Computed values

Task: estimate the RPBE result for the Al atom adsorbed on the Al termination of CsCl-type RuAl(111) (bulk-truncated surface, most stable termination) (remark: the same calculation in r2SCAN missed its lab check on pure metals' adatoms; this ideal face wouldn't be stable in equilibrium; uses lower magnetic states in which it wasn't relaxed).
Answer: migration energy barrier 0.77 eV

Q: What does RPBE on r²SCAN geometries give for diffusion of interstitial Ag in cubic hafnium mononitride [No. 225] (remark: not checked against measurements)?
A: The migration barrier in all three dimensions is 1.91 eV, the solution energy at the highest saddle point, relative to bulk Ag is 12.27 eV, the energy of the true interstitial relative to the lowest-energy configuration, in which it occupies a host site is 1.50 eV and the interstitial migration energy E$_{m}$ along a path that never takes a substitutional site is 0.42 eV.

Q: What does optB86b-vdW on r²SCAN geometries give for vacancy-assisted Si migration in trigonal ditantalum nitride [No. 162] (Ta-site substitutional–vacancy pair, vacancy also on the Ta site) (remark: not checked against measurements; activation energies built on it missed their lab check)?
A: The migration barrier in all three dimensions is 3.48 eV and the E$_{saddle}$,max (solute hops) − E$_{min}$ (solute–vacancy pair) is 3.48 eV.

Q: What does optB86b-vdW on r²SCAN geometries give for vacancy-assisted Ag migration in hexagonal zirconium [No. 194] (Zr-site substitutional–vacancy pair, vacancy also on the Zr site) (remark: not checked against measurements)?
A: The barrier to migration parallel to the (001) plane is 0.81 eV, the E$_{m}$ (3D), upper bound is 0.89 eV, the E$_{saddle}$,max (solute hops) − E$_{min}$ (solute–vacancy pair) is 0.81 eV and the vacancy–solute binding energy, positive for attraction is 0.08 eV.

Q: What does RPBE give for the Si adatom on Si-terminated I4/mmm Pt2Si(110) (ideal cut, lowest-energy termination) (remark: the same calculation in r2SCAN missed its lab check on pure metals' adatoms)?
A: The barrier height for migration along the [$\bar{1}$10] direction is 0.13 eV, the E$_{f}$ + E$_{m}$, diffusion ∥ [$\bar{1}$10], stoichiometric, 300 °C is 1.71 eV, the energy barrier to migration at right angles to [$\bar{1}$10] is 0.20 eV and the Q$_{⊥}$ (E$_{f}$ + E$_{m}$) for diffusion perpendicular to [$\bar{1}$10], stoichiometric crystal at 300 °C is 1.79 eV.

Task: estimate the PBEsol result for diffusion of the pair of substitutional As and a vacancy on Si sites in bulk diamond-cubic Si (Q = 0) (remark: not checked against measurements).
Answer: activation energy for migration 0.97 eV

Task: estimate the RPBE result for diffusion of the Si vacancy along the coincidence interface of Si-terminated NiSi2(111) with Ti-terminated TiN(111) (7:12 coincidence cell, rotation angle 10.9°, TiN strained by -2.8% and -2.8%) (remark: the same calculation in r2SCAN missed its lab check; an idealized interface).
Answer: migration activation energy E$_{a}$,m parallel to [$\bar{1}$01] 1.32 eV, migration activation energy E$_{a}$,m parallel to [1$\bar{2}$1] 1.32 eV, lowest-direction migration energy relative to bulk 0.12 eV and migration barrier in the easiest direction minus the bulk's, plus the segregation energy 0.08 eV

Task: estimate the PBEsol result for the molybdenum vacancy on the (321) face of body-centered cubic molybdenum (ideal bulk-truncated surface) (remark: the same calculation in r2SCAN missed its lab check on pure metals' adatoms; a lower path may exist).
Answer: energy barrier to migration at right angles to [$\bar{1}$11] 2.63 eV and activation energy for diffusion perpendicular to [$\bar{1}$11] (sum of formation and migration energies) 3.19 eV